Calculated properties

TiO₇I₂ (Cmc2₁) by r2SCAN+rVV10 -> m_e* (DOS) 1.7 m₀, conduction band effective density of states N_c at room temperature 5.6e+19 cm⁻³, energy separation to the next conduction band 0.01 eV, hole eff. mass 0.97 m₀, effective hole mass for density of states calculations 2.4 m₀, valence-band effective DOS at room temperature 9.6e+19 cm⁻³
Pd8GeBi2 (Immm) by DFT (r2SCAN) -> reflectance at 450 nm 46 %, reflectance at 550 nm 55 %, reflectance at 633 nm 58 %, reflectance at 650 nm 58 %
AlMgCa (Imma) by DFT (r2SCAN) -> electronic density of states at the Fermi level N(E_F) 0.55 per eV per atom
Zr8O2N (P-3m1) by DFT (r2SCAN) -> small-sphere absorption in water over the 400–700 nm range 17 μm²/μm³, small-sphere absorption in water over the 700–1350 nm range 5.5 μm²/μm³
W₄TiB₆ (Cmmm) by DFT (r2SCAN) -> mean Bader atomic volume of titanium 8.1 Å^3, mean Bader atomic volume of tungsten 12.9 Å^3, mean Bader atomic volume of boron 8.1 Å^3
HfSrO₃ (Imma) by DFT (r2SCAN) -> energy separation between the two highest valence bands 0.00 eV
ZrVCo (Imma) by DFT (r2SCAN) -> CIE L* 82, CIELAB a* 0.00, b* (CIELAB color) 2, C*_ab 2
WTi₅ (P6̄2m) by DFT (r2SCAN) -> E_form 0.1 eV atom⁻¹
Ca₃SiO (Pnma) by DFT (r2SCAN) -> E_form -1.6 eV atom⁻¹
Sr2CmSbO6 (P21/c) by r2SCAN shifted to the HSE06 gap -> long-wavelength limit of the optical refractive index n_∞ 1.92, ε_inf 3.68, refractive index at 589 nm 1.95, Δn(λ → ∞) 0.012, double refraction for 589 nm light 0.013, Abbe number V_d 41
Ra₂Cs₂O₃ (P2₁/c) by r2SCAN+rVV10 -> average Bader charge of Cs 0.76 e, average Bader charge of Ra 1.47 e, average Bader charge of O -1.48 e
Co2TaTe3 (P21/m) by r2SCAN+rVV10 -> average Bader charge of Co -0.04 e, average Bader charge of Ta 1.33 e, average Bader charge of Te -0.42 e
EuSi₂ (P6/mmm) by DFT (r2SCAN) -> largest sphere-integrated spin magnetic moment 6.73 μB
Cu₂Ge(PO₄)₂(OH)₂·4H₂O (P2₁/c) by DFT (r2SCAN) -> E_form -1.4 eV atom⁻¹
Ga₃NiSc₂ (Cm) by DFT (r2SCAN) -> principal EFG component V_zz at the Ni site -2.17 ×10²¹ V/m², electric field gradient asymmetry η at the nickel nucleus 0.80, absolute value of eQV_zz/h at the nickel nucleus 8.51 MHz, Ni NQR frequency ν_NQR (highest line) 4.68 MHz
Mn₂YBa₂F₁₁ (P3₂) by r2SCAN+U -> average Bader charge of Ba 1.75 e, average Bader charge of Y 2.39 e, average Bader charge of Mn 1.63 e, average Bader charge of F -0.83 e
InPd₂ (C2/m) by DFT (r2SCAN) -> imaginary part of the interband dielectric function at 0.5 eV 35, imaginary part of the interband dielectric function at 0.75 eV 29, imaginary part of the interband dielectric function at 1 eV 27, imaginary part of the interband dielectric function at 1.25 eV 24, imaginary part of the interband dielectric function at 1.5 eV 22, imaginary part of the interband dielectric function at 2 eV 16
CeNiB₂O₆ (R3̄) by r2SCAN+U -> principal EFG component V_zz at the Ni site -0.114 ×10²¹ V/m², electric field gradient asymmetry η at the nickel nucleus 0.03, absolute value of eQV_zz/h at the nickel nucleus 0.445 MHz, Ni NQR frequency ν_NQR (highest line) 0.223 MHz, principal EFG component V_zz at the B site 2.71 ×10²¹ V/m², electric field gradient asymmetry η at the boron nucleus 0.00
PtNi₂Li₃O₆ (C2/m) by r2SCAN+U -> average volume per atom 9 Å³ per atom
Sn₃AuPd₄Ca₂ (P4̄m2) by DFT (r2SCAN) -> ħω_p 4.75 eV, root mean square (RMS) electron velocity on the Fermi surface 6.18 ×10⁵ m/s, product of electrical resistivity ρ and carrier mean free path λ 14.1 ×10⁻¹⁶ Ω m², minimum plasma frequency 3.31 eV, plasma frequency along the direction where it is highest 5.33 eV, ρλ along the most favorable axis 11.1 ×10⁻¹⁶ Ω m²
rutile-type FeF₂ by r2SCAN+U -> first-order pressure coefficient of the electronic gap 17.8 meV/GPa, calculated hydrostatic deformation potential of the gap (dE_g/dlnV) -1.91 eV, calculated a_V (lowest direct gap) -1.81 eV, d ln μ/d ln V of the magnetic moment μ 0.06, bulk modulus −V(∂P/∂V) 107 GPa; vs experimental value: bulk modulus 100 GPa (rutile, single crystal, 298 K, isothermal, high-pressure X-ray diffraction)
V₄OF₁₁ (P1) by r2SCAN+U -> electron effective mass along a direction 10° from [11̄0] 15 m₀, electron effective mass along a direction 7° from [110] 49 m₀
Y3PdZn3Ge2 (P-62m) by DFT (r2SCAN) -> absorptive part ε_2 of the interband dielectric function averaged from 800 to 2500 nm 24
SnNi₂Se₃ (R3̄m) by r2SCAN+rVV10 -> Ni 3d projected DOS at the Fermi level (states/eV per Ni atom) 0.46, Sn 5s projected DOS at the Fermi level (states/eV per Sn atom) 0.037, Sn 5p projected DOS at the Fermi level (states/eV per Sn atom) 0.50, Se 4p projected DOS at the Fermi level (states/eV per Se atom) 0.29